Bi₃SbSe₃(001) slab in P2₁/m, no. 11, terminated by SbSe over 2 Bi; r²SCAN+rVV10; outer atoms move out from slab middle (Se): -0.16 Å; outer atoms move out from slab middle (Sb): 0.04 Å
LaAg3Al2 in P6/mmm, (0001) surface, ending in half a plane of Ag over LaAl2; DFT-r2SCAN; outer atoms move out from slab middle (Ag): -0.40 Å
EuZnGe(0001) slab in P6₃/mmc, no. 194, terminated by half a layer of Eu over ZnGe; DFT-r2SCAN; outer atoms move out from slab middle (Eu): -0.31 Å
Sc₅Ge₄(001) slab in Pnma, no. 62, terminated by half a layer of Sc over 2 Ge; DFT-r2SCAN; outer atoms move out from slab middle (Sc): -0.02 Å
Co₂Al₂Si(0001) slab in P3̄m1, no. 164, terminated by Al over Co; DFT-r2SCAN; outer atoms move out from slab middle (Al): -0.03 Å
TiW(010) slab in Pmmn, no. 59, terminated by TiW over TiW; DFT-r2SCAN; outer atoms move out from slab middle (W): -0.08 Å
ramanite-(Rb) (RbB₅O₆(OH)₄·2H₂O), (100) face, terminated by H over O, O (out of O₂H), OH (out of O₂H), B, B and O; r²SCAN+rVV10; outer atoms move out from slab middle (H): -0.05 Å
SrCu₂F₈(001) slab in I422, no. 97, terminated by half a layer of Cu over 4 F; DFT-r2SCAN; outer atoms move out from slab middle (Cu): -1.07 Å
half-Heusler MgCuBi in F-43m, (100) surface, ending in half a plane of Cu over MgBi; DFT-r2SCAN; outer atoms move out from slab middle (Cu): -0.60 Å
Hf2NbC3 in P-3m1, (0001) surface, ending in half a plane of Nb over C; DFT-r2SCAN; outer atoms move out from slab middle (Nb): -0.29 Å
Zr₅Ge₄(110) slab in P4₁2₁2, no. 92, terminated by Zr₅Ge₄ over 2 Ge; DFT-r2SCAN; outer atoms move out from slab middle (Ge): 0.10 Å
BiOS(101) slab in I4/mmm, no. 139, terminated by Bi over O; r²SCAN+rVV10; outer atoms move out from slab middle (Bi): -0.21 Å